DFT results

When an In atom (neighbours O at 2.02, 2.06, 2.14, 2.18 and 2.31 Å; nearest metal Ga at 3.02 Å; 4.73 Å from the defect) at an O vacancy (charge +1; the missing O was bonded to 2 Ga and 1 Zn; nearest metals Ga at 1.8 Å, Zn at 2.1 Å, Ga at 2.7 Å, Zn at 3.1 Å and Zn at 3.6 Å) in reduced-density amorphous InGaZnO4 (ρ = 5.24 g cm⁻³) is calculated with LAK on r2SCAN geometries (remark: a learned potential made the glass; this form is never the stable one in HSE06), the site-projected s spin magnetisation (PAW sphere) is 0.001 electrons, the on-site p spin magnetisation within the PAW radius is 0.001 electrons and the d contribution to the atomic spin moment inside the PAW sphere is 0.001 electrons.
We ran r2SCAN meta-GGA on a Zn atom (neighbours O at 1.93, 2.10 and 2.11 Å; H at 1.58 Å; nearest metal Ga at 2.84 Å; 1.58 Å from the defect) at an O vacancy holding one H (charge 0; as H on metal; the missing O was bonded to 1 Ga and 2 Zn; nearest metals Zn at 1.5 Å, Zn at 2.1 Å, Ga at 2.7 Å, Ga at 3.0 Å and Ga at 3.4 Å) in amorphous gallium zinc oxide with an atomic Ga:Zn ratio of 1:1 (remark: a learned potential made the glass; this form is never the stable one in HSE06) and found that its site-projected s spin magnetisation (PAW sphere) is 0.002 electrons, its on-site p spin magnetisation within the PAW radius is 0.001 electrons and its d contribution to the atomic spin moment inside the PAW sphere is 0.000 electrons.
We ran HSE06 on r2SCAN geometries on a Zn atom (neighbours O at 1.93, 1.97 and 2.06 Å; nearest metal Ga at 2.97 Å; 1.91 Å from the defect) at an O vacancy (charge +1; the missing O was bonded to 1 Ga and 3 Zn; nearest metals Ga at 1.8 Å, Zn at 1.9 Å, Zn at 2.3 Å, Zn at 2.7 Å and Zn at 3.0 Å) in amorphous In-Ga-Zn oxide (In:Ga:Zn = 1:3:6) (remark: a learned potential made the glass; this form is never the stable one in HSE06) and found that its site-projected s spin magnetisation (PAW sphere) is 0.031 electrons, its on-site p spin magnetisation within the PAW radius is 0.038 electrons and its d contribution to the atomic spin moment inside the PAW sphere is 0.011 electrons.
When an O atom (neighbours Ga at 1.80 Å (which has 3 O), Zn at 1.94 Å (4 O), In at 2.17 Å (6 O); 2.84 Å from the defect) at an O vacancy (charge +1; the missing O was bonded to 3 Ga; nearest metals Ga at 1.8 Å, Ga at 1.8 Å, Ga at 2.4 Å, Ga at 3.3 Å and Zn at 3.4 Å) in amorphous In-Ga-Zn oxide (In:Ga:Zn = 1:2:1) is calculated with LAK on r2SCAN geometries (remark: a learned potential made the glass; this form is never the stable one in HSE06), the site-projected s spin magnetisation (PAW sphere) is 0.005 electrons and the on-site p spin magnetisation within the PAW radius is 0.069 electrons.
We ran HSE06 on r2SCAN geometries on a Zn atom (neighbours O at 1.92, 1.94 and 1.96 Å; nearest metal Zn at 2.75 Å; 1.72 Å from the defect) at an O vacancy (charge +1; the missing O was bonded to 2 In and 2 Zn; nearest metals Zn at 1.7 Å, In at 2.3 Å, In at 2.8 Å, Zn at 3.1 Å and Ga at 3.1 Å) in a-InGaZnO (In:Ga:Zn = 1:1:2) (remark: a learned potential made the glass; it may ionize in a larger cell; this form is never the stable one in HSE06) and found that its site-projected s spin magnetisation (PAW sphere) is 0.043 electrons, its on-site p spin magnetisation within the PAW radius is 0.041 electrons and its d contribution to the atomic spin moment inside the PAW sphere is 0.011 electrons.